DFT results

Calculations on grain boundary diffusion of Hf along the Σ5 (210)[001] symmetric tilt grain boundary in fcc Ir with r2SCAN meta-GGA (remark: this method missed its lab check) yield a total activation energy for diffusion along [001] of 3.04 eV and a total activation energy for diffusion along [1-20] of 3.60 eV.
With RPBE, we obtain for Cl diffusion along the (11-21)[1-100] symmetric tilt grain boundary in hcp Ru (remark: the same calculation in r2SCAN missed its lab check) a total activation energy for diffusion along [1-100] of 2.75 eV, a total activation energy for diffusion along [11-2-6] of 2.89 eV, a minimum activation energy over directions, referenced to bulk diffusion of -1.07 eV and a lowest grain-boundary diffusion activation energy relative to bulk, including the segregation energy of -2.08 eV.
With r2SCAN meta-GGA, we obtain for Si diffusion along the Σ7 (321)[-111] symmetric tilt grain boundary in bcc W (remark: this method missed its lab check) a total activation energy for diffusion along [-111] of 0.82 eV, a total activation energy for diffusion along [1-45] of 4.74 eV, a minimum activation energy over directions, referenced to bulk diffusion of -4.44 eV and a lowest grain-boundary diffusion activation energy relative to bulk, including the segregation energy of -5.74 eV.
Calculations on Si diffusion in fcc Cu along the Σ3 (112) symmetric tilt grain boundary with tilt axis [1-10] with RPBE (remark: the same calculation in r2SCAN missed its lab check) yield a total activation energy for diffusion along [1-10] of 1.12 eV, a total activation energy for diffusion along [11-1] of 1.38 eV, a minimum activation energy over directions, referenced to bulk diffusion of -0.44 eV and a lowest grain-boundary diffusion activation energy relative to bulk, including the segregation energy of -0.59 eV.